electron-impact dissociative ionization of gaseous BCl2(Me-amd) to BCl2⁺ and neutral Me-amd, with 2 electrons leaving, Me-amd: N,N'-dimethylacetamidinato by CCSD(T)//ωB97X-D3(BJ) (remark: not checked against measurements) -> thermochemical threshold energy at 0 K 12.69 eV
aluminium arsenide, nearest-neighbor O_As–O_As pair, charge +2, C2v symmetry, local vibrational mode: the highest of 10 found about its light atoms, shared by the defect's O and O by RPBE at r2SCAN's lattice (remark: further local modes may be missing) -> harmonic wavenumber (64-site cell, one k-point) 488 cm-1
iridium monosilicide in #62, F_i center, F_Si plus the kicked-out Si atom, p_HF = p_H2 = 1 bar, competing compounds not considered by RPBE on rescaled r2SCAN geometries (remark: not checked against measurements) -> log10 of the solubility in F atoms per host atom (100 °C) -52.7, log10 of the solubility in F atoms per host atom (400 °C) -31.3, log10 of the solubility in F atoms per host atom (800 °C) -21.3
bare molybdenum (110) substrate, band of the symmetric stretch of H bonded to Mo and Si (mixed with the antisymmetric stretch of H bonded to Mo and Si; 2 modes per cell) at the reacting site after the step SiH3(NiPr2) → SiH3* + NiPr2*, supercell cross-section 1.1 nm² by r2SCAN+rVV10 (remark: the product may have lower forms) -> share of the named motion in the band 67 %
indium gallium zinc oxide in #10, nearest-neighbor Hf_In–O_i pair, with an ordered cation distribution, In sublattice site surrounded by 6 O at 2.19 Å on average, net spin moment 1 μB when the charge is +2 and 0 μB when it is +1 by HISS + one-dimensional multiphonon theory with HSE06 coupling (remark: such values missed their lab check badly, and real capture can be far faster) -> direct multiphonon capture cross-section at 300 K (hole capture at charge +1) 1.4e-19 cm²
zinc(II) oxide, nearest-neighbor Cu_Zn–S_O pair, charge 0, spin 1/2, about Cs symmetry, nucleus: Cu with 3 O at 1.91 to 2.12 Å and 1 S at 2.22 Å, part of the defect and with the most spin by HSE06 (remark: transition-metal guests' couplings missed their lab check; much of the isotropic part may be the PAW potential's error; the orbital term is left out, and may be large) -> isotropic ⁶³Cu hyperfine coupling a -197 MHz
amorphous 2:3:1 indium-gallium-zinc oxide, free of defects by LAK ΔSCF on r2SCAN geometries (remark: such values missed their lab check; a learned potential made the glass) -> change in the mean binding-energy difference O 1s less In 3d (relative to crystalline In2O3, highest of 8 quenched samples) 0.30 eV, scatter (1σ) of the change in the mean binding-energy difference O 1s less In 3d (over 8 quenched samples) 0.09 eV, change in the mean binding-energy difference O 1s less Zn 2p (relative to crystalline ZnO, mean over 8 quenched samples) -0.26 eV, change in the mean binding-energy difference O 1s less Zn 2p (relative to crystalline ZnO, lowest of 8 quenched samples) -0.47 eV, change in the mean binding-energy difference O 1s less Zn 2p (relative to crystalline ZnO, highest of 8 quenched samples) -0.10 eV, scatter (1σ) of the change in the mean binding-energy difference O 1s less Zn 2p (over 8 quenched samples) 0.13 eV
a-InGaO (In:Ga = 3:1), O atom (of those within 4 Å) whose 1s level changes most at interstitial H (charge -1) by LAK ΔSCF on r2SCAN geometries (remark: not checked against measurements; a learned potential made the glass; without the cell's charged background, about 0.2 eV higher per unit of positive charge; some sites may ionize in a larger cell; some sites aren't minima in HSE06; some sites include a lasting rearrangement of the glass; most sites probably have a lower form) -> core-level O 1s binding-energy shift (relative to its element's mean in the defect-free film, mean over 34 sites) -0.39 eV, core-level O 1s binding-energy shift (relative to its element's mean in the defect-free film, lowest of 34 sites) -1.06 eV, core-level O 1s binding-energy shift (relative to its element's mean in the defect-free film, highest of 34 sites) 0.32 eV, core-level O 1s binding-energy shift (relative to its element's mean in the defect-free film, mean over the 8 sites where it's bonded to 2 In and 1 Ga) -0.26 eV, core-level O 1s binding-energy shift (relative to its element's mean in the defect-free film, mean over the 10 sites where it's bonded to 3 In) -0.63 eV, core-level O 1s binding-energy shift (relative to its element's mean in the defect-free film, mean over the 3 sites where it's bonded to 3 In and 1 Ga) -0.22 eV